{"compound": "L10 PtPd", "system": "+0.75% (001) biaxial strain", "method": "PBE", "V/N [Å³ per atom]": 15}
{"compound": "CdZnSSe", "space_group": "R3m", "method": "PBEsol", "a [Å]": 4.051, "unit-cell parameter c [Å]": 19.89, "mass per unit volume [g/cm3]": 5.088, "mean nearest-neighbor separation [Å]": 2.400}
{"compound": "Ge1 Hf3 O8", "space_group": "Pmmm", "method": "PET-OMAD-S (machine-learned potential)", "V/N [Å³ per atom]": 12}
{"compound": "Al5 As3 Ga1 P3", "space_group": "Cm", "method": "PET-MAD-S 1.6 (machine-learned potential)", "Debye temperature from elastic constants [K]": 427.0}
{"compound": "Ni", "space_group": "Fm-3m", "system": "ε_[001] = +0.8%, uniaxial", "measured": "unstrained Ni (Fm-3m): saturation moment per atom = 0.605 μB (0 K, absolute saturation)", "method": "PBEsol", "net magnetic moment μ [Bohr magnetons per atom]": 0.6}
{"compound": "Fe2 Pd3", "space_group": "I4/mmm", "system": "in the unit cell of Fe2Co3", "method": "PBEsol", "net magnetic moment μ [Bohr magnetons per atom]": 1.4}
{"compound": "Al1 Nb6 Sb1", "space_group": "Pm-3", "method": "LDA+SOC", "electronic density of states near the Fermi level (within about 0.2 eV) [states/eV per atom]": 1.384}
{"compound": "Mo1 N5 W4", "space_group": "P-6m2", "system": "-1.6% (0001) biaxial strain", "method": "PBEsol", "εzz (z normal to the (0001) plane) [%]": 1.193}
{"compound": "Al2 As1 P1", "space_group": "R3m", "system": "-3.6% (11-20) biaxial strain", "method": "PBEsol", "softest optical mode frequency at q = 0 (negative if unstable) [cm-1]": 72.37, "mean electronic dielectric constant ε∞": 8.899}
{"compound": "Ge4 S1 Se3", "space_group": "Pm", "system": "ε_[010] = +1%, uniaxial", "method": "rev-vdW-DF2", "a [Å]": 4.327, "b-axis lattice constant [Å]": 3.882, "unit-cell parameter c [Å]": 10.94, "mass per unit volume [g/cm3]": 5.054, "mean nearest-neighbor separation [Å]": 2.539, "min. S–1NN distance [Å]": 2.428}
{"compound": "Ba5 O1 Se4", "space_group": "I4/mmm", "method": "PBEsol", "V/N [Å³ per atom]": 33}
{"compound": "Mn1 O2 Zn1", "space_group": "P3m1", "method": "PBEsol", "V/N [Å³ per atom]": 12}